Calculated properties

When Al8Mn4Tm (space group I4/mmm) is calculated with DFT (r2SCAN), the rms electron velocity at the Fermi level is 3.73 10⁵ m/s.
When Al2La4O9 (space group P21/c) is calculated with hybrid DFT (HSE06), the theoretical band-gap energy is 5.75 eV.
When MoGa2O6 (space group P42/mnm) is calculated with r²SCAN+U+rVV10, the formation energy per atom is -2.00 eV per atom.
We ran r²SCAN+rVV10 on In7Te10 (space group R32) and found that its mass density is 5.59 g/cc, its decomposition energy (negative if stable) is -2 meV per atom and its cohesive energy per atom is 2.99 eV per atom.
We ran r²SCAN+D4 on the (100) surface plane of guanajuatite (bismuth selenide) and found that its E_vac − E_VBM is 5.54 eV.
When LiRhGa2 (space group Fm-3m) is calculated with DFT (r2SCAN), the mass density is 7.64 g/cc, the decomposition energy (negative if stable) is -8 meV per atom and the cohesive energy per atom is 3.75 eV per atom.
We ran r²SCAN+rVV10 on In4P6S18 (space group P21/c) and found that its net spin moment is 0.00 μB/atom.
We ran hybrid DFT (HSE06) on ordered Ag2Mg0.875Hg0.125GeO4 (space group I-4) and found that its theoretical band-gap energy is 1.69 eV.
We ran derived from HSE06, and from the study of self-trapping (r²SCAN, with the carrier's self-interaction removed), with any spin-orbit correction on Ta4Ca5O15 (space group P-3c1) and found that its theoretical band gap (including any spin-orbit correction) minus the self-trapped electron level depth is 3.48 eV.
When Ga2CuTe4 (space group I-4) is calculated with r²SCAN+rVV10, the formation energy per atom is -0.28 eV per atom.
When InTi7N8 (space group Fm-3m) is calculated with DFT (r2SCAN), the atomic volume is 9.9 Å³ per atom.
We ran DFT (r2SCAN) on Ca24Hf3IrO32 (space group Pm-3m) and found that its K_0 is 110 GPa.
When Ca2MgC3O9 (space group P-3c1) is calculated with r²SCAN+rVV10, the atomic volume is 11.0 Å³ per atom.
When ordered AgAlSe0.5S1.5 (space group C2) is calculated with r²SCAN+rVV10, without spin-orbit coupling, at 300 K, the electron effective mass for density of states calculations is 0.23 m_e and the DOS effective mass m_d* for holes is 4.54 m_e.
When the GaPd2Ca(0001) surface (space group P63/mmc) is calculated with DFT (r2SCAN), the surface energy is 0.98 J m⁻².
When Cr4Al3Mg4BiS16 (space group P2/m) is calculated with DFT (r2SCAN), the modulus of rigidity (G) is 35 GPa and the Young's modulus is 91 GPa.
We ran DFT (r2SCAN) on cubic NbSrO3 and found that its surface energy of the most stable facet and termination is 0.67 J m⁻² and its work function ϕ of the energetically favoured termination of the easiest-to-form crystal face is 2.35 eV.
We ran DFT (r2SCAN) on PrMgSn (space group Pnma) and found that its formation energy per atom is -0.68 eV per atom.
When CaTi4N6 (space group Cmcm) is calculated with DFT (r2SCAN), the atomic volume is 10.6 Å³ per atom.
When Y2CuGe (space group Amm2) is calculated with r²SCAN+rVV10, for its lowest face, the surface formation energy per unit area is 1.03 J m⁻² and the WF is 2.90 eV.
When MnCo4S8 (space group C2/m) is calculated with DFT (r2SCAN), the net spin moment is 0.25 μB/atom.
We ran DFT (r2SCAN) on CuIn8(PF6)7F6 (space group P1) and found that its net spin moment is 0.00 μB/atom.
We ran r²SCAN's harmonic phonons on 1T-zirconium disulfide (space group P-3m1) and found that its zero-point correction to E_g from r2SCAN phonons, excluding lattice expansion is -120 meV and its band gap renormalization at 300 K (fixed lattice, r2SCAN phonons) is -127 meV.
As measured, PtS2 (trigonal, P-3m1) has a formation enthalpy of -109 kJ/mol. We ran hybrid DFT (HSE06) on PtS2 (platinum disulfide) (space group P-3m1) and found that its formation energy per atom is -0.45 eV per atom.